Computed values

formula, space group, method, result
Y2O2(CO3), Ama2, r2SCAN, mean Bader charge on yttrium atoms 2.27 e; mean Bader charge on carbon atoms 2.38 e; mean Bader charge on oxygen atoms -1.38 e
Ca2Fe9O13, C2/m, r2SCAN+U, mean Bader charge on calcium atoms 1.57 e; mean Bader charge on iron atoms 1.63 e; mean Bader charge on oxygen atoms -1.37 e
La4ScPd15, P4/mmm, r2SCAN, mean Bader charge on lanthanum atoms 1.47 e; mean Bader charge on scandium atoms 1.67 e; mean Bader charge on palladium atoms -0.50 e
Nb2Pd3, I4/mmm, r2SCAN, mean Bader charge on niobium atoms 0.99 e; mean Bader charge on palladium atoms -0.66 e
SrNi3(CO3)4, R32, r2SCAN+U, mean Bader charge on strontium atoms 1.68 e; mean Bader charge on nickel atoms 1.44 e; mean Bader charge on carbon atoms 2.38 e; mean Bader charge on oxygen atoms -1.29 e
AgAuO2, C2/m, r2SCAN+rVV10, mean Bader charge on silver atoms 0.68 e; mean Bader charge on gold atoms 1.10 e; mean Bader charge on oxygen atoms -0.89 e
TiPdAu4, C2/m, r2SCAN, mean Bader charge on titanium atoms 1.60 e; mean Bader charge on palladium atoms -0.13 e; mean Bader charge on gold atoms -0.37 e
C12H6MnN2O4, C2/c, r2SCAN+rVV10, mean Bader charge on manganese atoms 1.60 e; mean Bader charge on carbon atoms 0.46 e; mean Bader charge on oxygen atoms -1.28 e; mean Bader charge on nitrogen atoms -1.33 e; mean Bader charge on hydrogen atoms 0.11 e
La3Ga2Si, Pnma, r2SCAN, mean Bader charge on lanthanum atoms 1.21 e; mean Bader charge on gallium atoms -1.21 e; mean Bader charge on silicon atoms -1.22 e
BaMgIr, P4/nmm, r2SCAN, mean Bader charge on barium atoms 1.06 e; mean Bader charge on magnesium atoms 1.51 e; mean Bader charge on iridium atoms -2.56 e
Cs2PbBr3F, Immm, r2SCAN+rVV10, mean Bader charge on cesium atoms 0.86 e; mean Bader charge on lead atoms 1.34 e; mean Bader charge on bromine atoms -0.75 e; mean Bader charge on fluorine atoms -0.82 e
La7Zn3, C2/m, r2SCAN, mean Bader charge on lanthanum atoms 0.66 e; mean Bader charge on zinc atoms -1.53 e
Ag2ZnF8, P2_1/c, r2SCAN, mean Bader charge on silver atoms 1.56 e; mean Bader charge on zinc atoms 1.58 e; mean Bader charge on fluorine atoms -0.59 e
Y2TiTe4, C2/m, r2SCAN+rVV10, mean Bader charge on yttrium atoms 1.81 e; mean Bader charge on titanium atoms 1.28 e; mean Bader charge on tellurium atoms -1.22 e
RbLiNpO3, Cmcm, r2SCAN+U, mean Bader charge on rubidium atoms 0.84 e; mean Bader charge on lithium atoms 0.87 e; mean Bader charge on neptunium atoms 2.41 e; mean Bader charge on oxygen atoms -1.38 e
Ba4Pt2In3, C2/m, r2SCAN, mean Bader charge on barium atoms 1.03 e; mean Bader charge on platinum atoms -1.45 e; mean Bader charge on indium atoms -0.40 e
Sc6Co5Zn, Immm, r2SCAN, mean Bader charge on scandium atoms 1.43 e; mean Bader charge on cobalt atoms -1.47 e; mean Bader charge on zinc atoms -1.26 e
AgTeSe2, I4mm, r2SCAN, mean Bader charge on silver atoms 0.39 e; mean Bader charge on tellurium atoms 0.40 e; mean Bader charge on selenium atoms -0.39 e
CaAgTi(PO4)3, R3c, r2SCAN, mean Bader charge on silver atoms 1.44 e; mean Bader charge on calcium atoms 1.70 e; mean Bader charge on titanium atoms 2.45 e; mean Bader charge on phosphorus atoms 3.88 e; mean Bader charge on oxygen atoms -1.44 e
Ti2Zn2Al7, C2/m, r2SCAN, mean Bader charge on titanium atoms 0.89 e; mean Bader charge on zinc atoms -1.15 e; mean Bader charge on aluminum atoms 0.07 e
Y2ZnPdO6, P2_1/c, r2SCAN, mean Bader charge on yttrium atoms 2.25 e; mean Bader charge on zinc atoms 1.38 e; mean Bader charge on palladium atoms 1.42 e; mean Bader charge on oxygen atoms -1.22 e
CsGdCr2O8, P-3m1, r2SCAN, mean Bader charge on cesium atoms 0.93 e; mean Bader charge on gadolinium atoms 2.28 e; mean Bader charge on chromium atoms 2.21 e; mean Bader charge on oxygen atoms -0.95 e
ordered ScHf0.5Zr0.5P2, P2/m, r2SCAN, mean Bader charge on scandium atoms 1.66 e; mean Bader charge on hafnium atoms 1.87 e; mean Bader charge on zirconium atoms 1.80 e; mean Bader charge on phosphorus atoms -1.75 e
Ba3In2NpO9, P-3m1, r2SCAN+U, mean Bader charge on barium atoms 1.60 e; mean Bader charge on indium atoms 1.97 e; mean Bader charge on neptunium atoms 2.77 e; mean Bader charge on oxygen atoms -1.28 e